DFT results

crystal & case & functional & remark & result \\
\hline
hydroxylated monoclinic ZrO2(-111), with 4.5 bridging OH per nm² & reaction [C4H8O]H* + HfCl4 → [C4H8O]HfCl3* + HCl at a full inhibitor layer of butanal (bound by butanal + H* → C4H9O*; 3.0 per nm²), less one molecule per cell,, 1.33 nm² cell & r2SCAN+rVV10 & an unconfirmed saddle & transition-state Bader charge of the reacting H atom 0.34 e; transition-state Bader charge of the reacting O atom -1.22 e; transition-state Bader charge of the reacting Hf atom 2.57 e; transition-state Bader charge of the reacting Cl atom -0.35 e \\
amorphous SiO2 with 4.1 OH per nm² & reaction O-H* + RuO4 → O-RuO3(OH)* at a full inhibitor layer of butylphosphonic acid (bound by BuPO3H2 + OH* → PC4H10O3* + H2O; 3.4 per nm²), less one molecule per cell,, 1.45 nm² cell & r2SCAN+rVV10 & an unconfirmed saddle; one patch of a glass that a learned potential made; the slab has a lower form & transition-state Bader charge of the reacting H atom 0.64 e; transition-state Bader charge of the reacting Ru atom 2.44 e \\
a-TiO2 slab with 4.1 surface OH per nm² & reaction O-H* + Mo(NtBu)2(NMe2)2 → O-Mo(NtBu)(NHtBu)(NMe2)2* (Mo(NtBu)2(NMe2)2 = bis(tert-butylimido)bis(dimethylamido)molybdenum), 1.46 nm² periodic slab model & r2SCAN+rVV10 & one patch of a glass that a learned potential made & transition-state Bader charge of the reacting H atom 0.57 e; transition-state Bader charge of the reacting Mo atom 2.34 e; transition-state Bader charge of the reacting N atom -1.17 e \\
bare (100)-oriented MgO substrate & etch step *OH + *OH → *O + H2O(g) (H2O forming from OH and a neighbouring OH; once the site has reacted with 2 HF), lateral cell size: 1.41 nm² & r2SCAN+rVV10 & the saddle covers only a later part of the step; charges from the smooth valence density & transition-state Bader charge q of the reacting hydrogen atom 0.63 e \\
TiN(111) surface with a full O monolayer at bulk-continuation N sites, one in three O present as O-H & reaction C5H13O3Si* + H* → C5H14O3Si at a full inhibitor layer of trimethoxy(propyl)silane (bound by Si(nPr)(OMe)3 + H* → SiC5H13O2* + CH4O; 1.8 per nm²), 1.62 nm² periodic slab model & r2SCAN+rVV10 & - & transition-state Bader charge of the reacting H atom 0.62 e \\
bare AlN(10-10) & etch step *NH2 + *NH → *N + NH3(g) (NH3 forming from NH2 and a neighbouring NH; once the site has reacted with 3 HF), 0.93 nm² cell & r2SCAN+rVV10 & - & transition-state Bader charge of the reacting H atom 0.42 e \\
native cobalt oxide, modelled as wurtzite CoO(0001) with 5.7 bridging OH/nm² & reaction OH* + Hacac → acac* + H2O (Hacac = acetylacetone (enol)), 1.40 nm² periodic slab model & r2SCAN+rVV10 & - & transition-state Bader charge of the reacting H atom 0.62 e \\
pristine W(110) & reaction C11H19O2* + H2O → Hthd + OH* at a full inhibitor layer of 2,2,6,6-tetramethyl-3,5-heptanedione (enol) (bound by Hthd → C11H19O2* + ½ H2; 1.3 per nm²), 1.48 nm² periodic slab model & r2SCAN+rVV10 & - & transition-state Bader charge of the reacting H atom 0.64 e \\
pristine amorphous HfO2 surface & etch step *OH + *OH → *O + H2O(g) (H2O forming from OH and a neighbouring OH; once the site has reacted with 2 HF), in-plane supercell area: 1.19 nm2 & r2SCAN+rVV10 & one patch of a glass that a learned potential made & transition-state Bader charge of the reacting H atom 0.65 e \\
β-phase Si3N4(0001) with surface group densities of 6.0 nm⁻² (NH2) and 6.0 nm⁻² (NH) & reaction N-H* + SiH(NMe2)3 → N-SiH(NMe2)2* + HNMe2 (first ligand exchange), 1.50 nm² simulation cell & r2SCAN+rVV10 & - & transition-state Bader charge of the reacting H atom 0.48 e; transition-state Bader charge of the reacting Si atom 3.08 e \\
a-Ta2O5 slab with 4.7 surface OH per nm² & reaction O-H* + MoO2Cl2 → O-MoOCl2(OH)* at a full inhibitor layer of aniline (bound by aniline + OH* → C6H6N* + H2O; 3.9 per nm²), less one molecule per cell,, 1.27 nm² periodic slab model & r2SCAN+rVV10 & an unconfirmed saddle; one patch of a glass that a learned potential made; the slab has a lower form & transition-state Bader charge of the reacting H atom 0.62 e; transition-state Bader charge of the reacting Mo atom 2.50 e \\
hydroxylated α-Al2O3 substrate, (0001) face, bridging OH site density 15.3 nm⁻² & reaction O-H* + Ti(OiPr)4 → O-Ti(OiPr)3* + iPrOH (first ligand exchange), 1.37 nm² simulation cell & r2SCAN+rVV10 & - & transition-state Bader charge of the reacting H atom 0.63 e; transition-state Bader charge of the reacting Ti atom 2.31 e \\
4H-SiC(0001), with one H on each top Si atom & reaction Si-H* + SiMe3(NMe2) → Si-SiMe3* + HNMe2 (SiMe3(NMe2) = (dimethylamino)trimethylsilane), 0.98 nm² cell & r2SCAN+rVV10 & on the hexagonally stacked one of this polytype's two terraces & transition-state Bader charge of the reacting H atom 0.38 e; transition-state Bader charge of the reacting N atom -1.13 e \\
pristine Cu(111) & reaction [C4H9O3P]H* + RuO4 → [C4H9O3P]RuO3(OH)* at a full inhibitor layer of butylphosphonic acid (bound by BuPO3H2 → PC4H10O3* + ½ H2; 5.4 per nm²), less one molecule per cell,, 1.48 nm² periodic slab model & r2SCAN+rVV10 & its electronic state is in doubt; the reference layer relaxed to a lower form & transition-state Bader charge of the reacting H atom 0.56 e; transition-state Bader charge of the reacting Ru atom 1.91 e \\
pristine Mo(110) & reaction PhPO3H2 → C6H6O3P* + H* (by O-H scission; PhPO3H2 = phenylphosphonic acid), 1.12 nm² periodic slab model & r2SCAN+rVV10 & - & transition-state Bader charge of the reacting H atom 0.26 e \\
amorphous Si2N2O substrate exposing 1.7 NH2, 3.4 OH and 3.4 NH sites per square nanometer & reaction N-H* + SnCl4 → N-SnCl3* + HCl, 1.18 nm² periodic slab model & r2SCAN+rVV10 & one patch of a glass that a learned potential made; the slab has a lower form & transition-state Bader charge of the reacting H atom 0.51 e; transition-state Bader charge of the reacting Sn atom 2.16 e; transition-state Bader charge of the reacting Cl atom -0.65 e \\